First-principles data

revPBE gives Sc$_2$AlN$_3$ in I4/mmm, #139 (+3% uniaxial deformation along [001]) a CBM effective mass of 0.22 m₀. r²SCAN predicts that zinc-blende CdTe in F-43m (+3.6% biaxial strain in the (001) plane) has a CBM effective mass of 0.08 m₀. Experiment gives unstrained CdTe (cubic, F-43m) an electron mass of 0.096 m_e. PBE predicts that rock-salt calcium sulphide in Fm$\bar{3}$m, #225 ((001) biaxial strain, ε$_∥$ = +1.5%, ε$_⊥$ = 0) (remark: doubtful) has a CBM effective mass of 0.44 m₀. PBE+D3 predicts that 2H-SnS2 in P-3m1 (+2% biaxial strain in the (0001) plane) (remark: doubtful) has a CBM effective mass of 0.39 m₀.